Formula  System  Method  Remark  Result
a-InGaZnO4 cooled at a rate of 270 × 10¹² K/s  O atom (bonded to 1 Ga and 2 Zn at 1.78 to 1.92 Å), quenched, defect-free, sample ID 1  DFT (r2SCAN)  such values missed their lab check; a learned potential made the glass  quadrupole coupling C_Q of ¹⁷O -4.95 MHz; field-gradient asymmetry η 0.88
amorphous 4:1:1 indium-gallium-zinc oxide  O atom (bonded to 3 In at 2.04 to 2.08 Å), quenched, defect-free, sample ID 1  HSE06 on r2SCAN geometries  such values missed their lab check; a learned potential made the glass  quadrupole coupling C_Q of ¹⁷O 5.25 MHz